Computed values

r²SCAN+SOC predicts that half-Heusler ScPtSb (remark: The undoped crystal's own electrons and holes change the coefficient by 10 μV/K or more up to 10¹⁸ per cm³ at 600 K and up to 10¹⁹ at 900 K, and the second set's often at heavier doping and lower temperature too. Those values hang on the gap, and on giving electrons and holes the same relaxation time. HSE06 gives these bands a gap of 0.79 eV) has a thermoelectric power of the undoped crystal at room temperature of 548 μV/K, a thermoelectric power of the undoped crystal at 600 K of 244 μV/K and a thermoelectric power of the undoped crystal at 900 K of 150 μV/K.
r²SCAN+SOC predicts that cubic perovskite RbPbCl3 has a thermoelectric power of the undoped crystal at 600 K of 72 μV/K and a thermoelectric power of the undoped crystal at 900 K of 52 μV/K.